{"compound": "alpha′-CoFe", "system": "(110) in-plane biaxial strain of -1.2%", "method": "HSE06 hybrid DFT", "remark": "without LO-TO splitting", "ω_max(Γ) [cm^-1]": 294}
{"compound": "half-Heusler TaIrGe", "method": "AM05", "heat of formation [eV atom⁻¹]": -0.57}
{"compound": "La2Ag4ZnIn3", "space_group": "Amm2, #38", "method": "r2SCAN meta-GGA", "longest La bond length in the first coordination shell [Å]": 4.226}
{"compound": "In3Ga2P3Sb2", "space_group": "R3m, #160", "system": "+3% uniaxial deformation along [1-100]", "method": "GGA-PBEsol", "average volume per atom [A^3/atom]": 27.0}
{"compound": "In3GaP2Sb2", "space_group": "Pmm2, #25", "method": "vdW-DF-C09", "heat of formation [eV atom⁻¹]": -0.08}
{"compound": "rocksalt cadmium oxide", "system": "-2.4% uniaxial deformation along [001]", "method": "HSE06 hybrid DFT", "lowest q = 0 optical phonon frequency ν_opt (minus sign if imaginary) [cm^-1]": 220.4}
{"compound": "MgCd3S4", "space_group": "R3m, #160", "system": "(10-10) in-plane biaxial strain of -3%", "method": "mBEEF", "average volume per atom [A^3/atom]": 24.2}
{"compound": "BaMgAu", "space_group": "P4/nmm, #129", "method": "r²SCAN+rVV10+SOC", "remark": "doubtful: it relaxed to a cell whose proportions differ from the given one's by over 8%", "heat of formation [eV atom⁻¹]": -0.57}
{"compound": "Cl", "space_group": "P21/c", "system": "at 4.5 GPa", "method": "HSE06+D3", "computed smallest direct gap [eV]": 4.016}
{"compound": "LuScTa2O8", "space_group": "I-4m2, #119", "method": "GGA-PBEsol", "average volume per atom [A^3/atom]": 13.4}
{"compound": "In2GaAlAs4", "space_group": "I-42m, #121", "method": "HSE06 hybrid DFT", "computed smallest direct gap [eV]": 1.083}
{"compound": "KAcSnPbSe4", "space_group": "I-4m2, #119", "method": "GGA-PBEsol", "remark": "doubtful: the cell and its end members may not have kept one structure", "mixing energy relative to KAcPb2Se4 and KAcSn2Se4 in the I4/mmm structure [meV per atom]": 0.295}
{"compound": "In5PAs2Sb2", "space_group": "Imm2, #44", "method": "PET-OMat-S (machine-learned potential)", "remark": "without LO-TO splitting", "ω_max(Γ) [cm^-1]": 288}
{"compound": "WRu2Cu", "space_group": "P4/mmm, #123", "method": "DFT-LDA", "N(E) within ~0.2 eV of EF [states/eV per atom]": 1.153, "Fermi velocity averaged over the Fermi surface [10⁵ m/s]": 3.886}
{"compound": "Ti3CoRh2", "space_group": "P4/mmm", "method": "GGA-PBEsol", "remark": "doubtful", "spin polarization P close to the Fermi level [%]": 3.78}
{"compound": "RuRh", "space_group": "Pmma", "method": "GGA-PBEsol", "average volume per atom [A^3/atom]": 13.4}